Relaxed structures from a DFT study of the reaction OH* + H* → O* + H2(g) (elimination from an adsorbed fragment; the group's H leaves with the other site's H, and its O atom bonds to that site) at two bonded surface atoms (Ga-OH and N-H) on otherwise clean GaN(10-10)

They can include metastable forms and reference structures, such as a clean host or a free molecule. Learned potentials proposed many of the starting structures, and made any amorphous part.

A slab (Ga48H16N48O), relaxed in r2SCAN+rVV10 with the first 48 atoms held:
113
Lattice="12.7076 0 0 0 10.3482 0 0 0 22.5" pbc="T T F"
H 0 4.658 6
H 3.177 4.658 6
H 6.354 4.658 6
H 9.531 4.658 6
H 0 9.832 6
H 3.177 9.832 6
H 6.354 9.832 6
H 9.531 9.832 6
H 0 2.281 6.529
H 3.177 2.281 6.529
H 6.354 2.281 6.529
H 9.531 2.281 6.529
H 0 7.455 6.529
H 3.177 7.455 6.529
H 6.354 7.455 6.529
H 9.531 7.455 6.529
Ga 0 0 7.483
Ga 3.177 0 7.483
Ga 6.354 0 7.483
Ga 9.531 0 7.483
N 0 1.949 7.483
N 3.177 1.949 7.483
N 6.354 1.949 7.483
N 9.531 1.949 7.483
Ga 0 5.174 7.483
Ga 3.177 5.174 7.483
Ga 6.354 5.174 7.483
Ga 9.531 5.174 7.483
N 0 7.123 7.483
N 3.177 7.123 7.483
N 6.354 7.123 7.483
N 9.531 7.123 7.483
Ga 1.589 2.587 8.4
Ga 4.765 2.587 8.4
Ga 7.942 2.587 8.4
Ga 11.119 2.587 8.4
N 1.589 4.536 8.4
N 4.765 4.536 8.4
N 7.942 4.536 8.4
N 11.119 4.536 8.4
Ga 1.589 7.761 8.4
Ga 4.765 7.761 8.4
Ga 7.942 7.761 8.4
Ga 11.119 7.761 8.4
N 1.589 9.71 8.4
N 4.765 9.71 8.4
N 7.942 9.71 8.4
N 11.119 9.71 8.4
N 1.592 1.928 10.222
N 4.765 1.926 10.223
N 7.939 1.928 10.222
N 11.119 1.924 10.223
Ga 1.585 5.131 10.243
Ga 4.765 5.134 10.243
Ga 7.945 5.131 10.243
Ga 11.119 5.131 10.246
N 1.586 7.096 10.22
N 4.765 7.097 10.221
N 7.944 7.096 10.22
N 11.119 7.097 10.221
Ga 1.586 10.312 10.243
Ga 4.765 10.31 10.244
Ga 7.944 10.312 10.243
Ga 11.119 10.308 10.246
Ga 0.003 2.584 11.111
Ga 3.185 2.584 11.126
Ga 6.346 2.584 11.126
Ga 9.528 2.584 11.112
Ga -0.001 7.761 11.108
Ga 3.174 7.762 11.102
Ga 6.357 7.762 11.102
Ga 9.532 7.761 11.108
N 0 4.521 11.164
N 3.178 4.524 11.164
N 6.353 4.524 11.164
N 9.531 4.521 11.164
N 0 9.697 11.163
N 3.175 9.694 11.154
N 6.356 9.693 11.154
N 9.53 9.696 11.163
N 0.002 1.903 13.004
N 3.161 1.89 12.989
N 6.37 1.89 12.989
N 9.529 1.903 13.004
N 3.171 7.08 12.995
N 6.36 7.08 12.994
N 9.533 7.073 12.997
N 12.705 7.073 12.997
Ga 3.122 5.135 13.06
Ga 6.409 5.135 13.06
Ga 9.538 5.127 13.087
Ga 12.701 5.127 13.088
Ga 3.162 10.293 13.073
Ga 6.369 10.293 13.073
Ga 9.532 10.305 13.089
Ga 12.706 10.305 13.089
Ga 11.119 2.719 13.642
Ga 1.581 7.896 13.641
Ga 4.765 7.899 13.628
Ga 7.949 7.896 13.64
Ga 11.119 7.895 13.639
Ga 1.593 2.715 13.657
Ga 7.938 2.715 13.657
N 4.765 4.483 13.736
Ga 4.765 2.526 13.774
N 1.576 4.51 13.901
N 7.955 4.51 13.901
N 11.119 4.51 13.895
N 1.583 9.684 13.895
N 4.765 9.693 13.868
N 7.948 9.684 13.895
N 11.119 9.686 13.891
O 4.766 3.795 15.095
